DFT results

With hybrid DFT (HSE06), we obtain for Ta2AlC MAX phase (space group P6_3/mmc, hexagonal) an electronic density of states near the Fermi level (within about 0.2 eV) of 0.281 states/eV per atom.
Calculations on tetragonal Hf2Pd3Ag (space group P4mm, tetragonal) with HSE03 yield an electronic density of states near the Fermi level (within about 0.2 eV) of 0.293 states/eV per atom.
With DFT-PBEsol, we obtain for trigonal Pt2Al3 (space group P-3m1, trigonal) (strained +0.75% in shear between [0001] and [1-100]) an electronic density of states near the Fermi level (within about 0.2 eV) of 0.174 states/eV per atom, an E_strained − E_unstrained of 0.229 meV per atom and a shear stress τ of 0.616 GPa.
Calculations on Ni3C (space group P6322) (+0.75% biaxial strain in the (10-10) plane) with r2SCAN+rVV10 yield an electronic density of states near the Fermi level (within about 0.2 eV) of 0.617 states/eV per atom.
Calculations on tetragonal Y4AgZn (space group P4/mmm, tetragonal) with vdW-DF-C09 yield an electronic density of states near the Fermi level (within about 0.2 eV) of 1.403 states/eV per atom.
Calculations on trigonal PbSi3CGe3 (space group P3m1, trigonal) with DFT-PBEsol yield an electronic density of states near the Fermi level (within about 0.2 eV) of 0.126 states/eV per atom.
Calculations on tetragonal ordered MgIn0.75Ga0.25 (space group P4/mmm, tetragonal) with HSE12s yield an electronic density of states near the Fermi level (within about 0.2 eV) of 0.345 states/eV per atom.
With mBEEF, we obtain for tetragonal Pt4Ru5 (space group I4/mmm, tetragonal) (in the unit cell of Ag4Ru5) (remark: doubtful: the k-mesh, or the interpolation on it, may be too coarse) an electronic density of states near the Fermi level (within about 0.2 eV) of 1.208 states/eV per atom.
Calculations on Mn2CoInN (space group P4/mmm) with LDA+SOC yield an electronic density of states near the Fermi level (within about 0.2 eV) of 0.985 states/eV per atom, a largest local spin magnetic moment μ_spin of 1.342 μ_B and a maximum magnitude of the site-projected orbital moment of 0.009 μ_B.
Calculations on La4SnPbGe4 (space group P4/m) with SCAN yield an electronic density of states near the Fermi level (within about 0.2 eV) of 0.451 states/eV per atom.
Calculations on rhombohedral TiVN2 (space group R-3m, rhombohedral) with DFT (r2SCAN) yield an electronic density of states near the Fermi level (within about 0.2 eV) of 0.531 states/eV per atom and a ⟨v_F⟩ of 4.717 10⁵ m/s.
Calculations on tetragonal Ta2W2Co (space group I4/mmm, tetragonal) with DFT (r2SCAN) (remark: not the ground state) yield an electronic density of states near the Fermi level (within about 0.2 eV) of 0.473 states/eV per atom, a spin polarisation of the electronic states near the Fermi level of 45.38 %, a shear modulus (VRH average) of 106.0 GPa, a Young's modulus (Voigt–Reuss–Hill average) of 278.5 GPa, an elastic stiffness coefficient c11 of 392.7 GPa and an elastic stiffness coefficient c12 of 197.6 GPa.